Zn2GeO4 in I-42d | r²SCAN+U | calculated density 5.27 g/cm³ [measured: Zn2GeO4 (hexagonal, R-3): density = 4.82 g/cm³]
Ca1 Cu1 S2 Sn1 in No. 129 | DFT (r2SCAN) | calculated density 4.35 g/cm³ | formation energy ΔE<sub>cp</sub> relative to the most competing phases 280 meV/atom | atomisation energy per atom 3.93 eV/atom | electronic DOS g(E<sub>F</sub>) 0.21 per eV per atom
Na2Ti5Se8 in Cm | DFT (r2SCAN) | calculated density 4.84 g/cm³ | formation energy ΔE<sub>cp</sub> relative to the most competing phases 68 meV/atom | atomisation energy per atom 4.37 eV/atom | electronic DOS g(E<sub>F</sub>) 0.33 per eV per atom
AlGe2N3 in Pmn21 | DFT (r2SCAN) | calculated density 4.55 g/cm³ | formation energy ΔE<sub>cp</sub> relative to the most competing phases 126 meV/atom | atomisation energy per atom 4.80 eV/atom